Calculated properties

| Formula | Space group | Case | Theory | Remark | Result |
|---|---|---|---|---|---|
| HfMoN2 | No. 187 | Nb-for-Hf substitution (Nb_Hf), 1 in every 9 substituted | PET-MAD-S 1.6 (machine-learned potential) | - | substitution energy 0.4 eV |
| GaS | P63mc | sheet, 1 layer | PBE+D3(BJ) | - | mean distance to the nearest neighbour 2.357 Å; height between the outermost atoms 4.671 Å; lattice constant a 3.606 Å |
| BiVSe4 | No. 187 | Pb-for-Bi substitution (Pb_Bi), 1 in every 4 substituted | PBE+D3(BJ) | doubtful | lattice constant c 13.05 Å |
| ZnIn2 | I4/mcm | - | DFT (PBEsol) | - | lattice constant a 7.017 Å; lattice constant c 5.272 Å; density 7.550 g/cm³; mean distance to the nearest neighbour 2.852 Å; shortest distance between two atoms 2.636 Å |
| ScVSiGe | No. 26 | - | DFT (PBEsol) | - | density of states within about 0.2 eV of the Fermi level 0.403 states/eV per atom |
| marcasite-type ruthenium diphosphide | No. 58 | (1 0 0) surface plane, 10.2 Å thick layer | DFT (PBEsol) | - | work function 5.0 eV |
| ZrTaIr2Si2 | Pmn21 | - | PW91 | doubtful: it includes the strain energy of another functional's geometry | energy of formation -0.9 eV per atom |
| Ni3PdPt2Si3 | Amm2 | - | SevenNet-l3i5 (machine-learned potential) | - | volume 13 Å³ per atom |